DFT results

Within HSE06 on r2SCAN geometries, an In atom (bonded to 5 O; 3.84 Å from the defect) at interstitial H (charge +1; as a hydroxyl; nearest metals Ga at 2.4 Å, Zn at 2.6 Å, Ga at 3.2 Å, In at 3.2 Å and Ga at 3.4 Å) in low-density amorphous InGaZnO₄ (4.75 g/cm³) (remark: such values missed their lab check, which had only other elements; a learned potential made the glass; includes a lasting rearrangement of the glass) is found to have a quadrupole coupling C_Q of ¹¹⁵In of 243 MHz.